Formula, Symmetry, System, Theory, Binding energy of a single interstitial B atom [eV], Change in cell volume induced by one extra boron atom [Å^3], Change in the cell's net magnetic moment due to a single boron interstitial [μ_B]
Y8Rh3Pt21, Fm-3m, interstitial B, r2SCAN, 3.11, 4.4, 2.14